Simulation summary

When tetragonal ordered Ti2Ga0.5Al2.5 (P4/m, #83) is calculated with r²SCAN, the N(EF) is 0.56 per eV per atom.
We ran r²SCAN on tetragonal Ga2Zr (I41/amd, #141) and found that its N(EF) is 0.33 per eV per atom.